GaAl4Sb5 in Imm2, orthorhombic, evaluated at temperature T = 600 K by r²SCAN+rVV10 → lattice heat conductivity 16 W/(m·K), lattice contribution to thermal conductivity in the isotopically pure limit 16 W/(m·K), lattice thermal conductivity κ_L for 100 nm grains 5.7 W/(m·K), lattice thermal diffusivity 11 mm²/s, C_V/V 1.40 MJ/(m³ K), heat-capacity-weighted anharmonic linewidth-to-frequency ratio in percent 0.99
Ta2O5 in Cm, holes by r²SCAN+SOC → S at carrier concentration 1e+18 cm⁻³ and T = 600 K 797 μV K⁻¹, S at carrier concentration 1e+19 cm⁻³ and T = 600 K 599 μV K⁻¹, S at carrier concentration 1e+20 cm⁻³ and T = 600 K 402 μV K⁻¹, S at carrier concentration 1e+21 cm⁻³ and T = 600 K 209 μV K⁻¹
PtCr2O8 in C2/m, monoclinic by HSE06 → high-frequency dielectric constant 5.46, optical index n 2.34, n_max − n_min 0.525, below-bandgap Fresnel reflectance 0.161, high-frequency polarizability α_∞ 19.7 Å³ per formula unit
Cu3TaSe2S2 in Cmm2 by r2SCAN (remark: signs depend on the cell's orientation) → piezoelectric coefficient d15 4.5 pC/N, piezoelectric coefficient d24 -6.4 pC/N, piezoelectric coefficient d31 2.0 pC/N, piezoelectric coefficient d32 -2.8 pC/N, piezoelectric coefficient d33 0.1 pC/N
Sn4Se3S in Pm, monoclinic by r²SCAN and r²SCAN+rVV10 (remark: signs depend on the cell's orientation) → clamped-ion electro-optic coefficient r33 0.16 pm/V, clamped-ion electro-optic coefficient r11 0.06 pm/V, clamped-ion electro-optic coefficient r62 0.21 pm/V, clamped-ion electro-optic coefficient r13 0.00 pm/V, clamped-ion electro-optic coefficient r21 0.19 pm/V, clamped-ion electro-optic coefficient r31 0.06 pm/V
Hg2SnSiP4 in I-4, tetragonal, holes by HSE06+SOC → (PF/τ)_max (300 K) 15 ×10¹⁰ W/(m K² s), (PF/τ)_max (600 K) 44 ×10¹⁰ W/(m K² s), (PF/τ)_max (900 K) 72 ×10¹⁰ W/(m K² s)
Zn2CoWO6 in R3, at 300 K by r²SCAN+U → κ_L,a 2.7 W/(m·K), lattice thermal conductivity along the b axis 2.7 W/(m·K), κ_L along c 2.4 W/(m·K)
Ag2In2SiS6 in Cc, monoclinic, holes by HSE06+SOC → S at carrier concentration 1e+18 cm⁻³ and T = 300 K 529 μV K⁻¹, S at carrier concentration 1e+19 cm⁻³ and T = 300 K 334 μV K⁻¹, S at carrier concentration 1e+20 cm⁻³ and T = 300 K 163 μV K⁻¹, S at carrier concentration 1e+21 cm⁻³ and T = 300 K 81 μV K⁻¹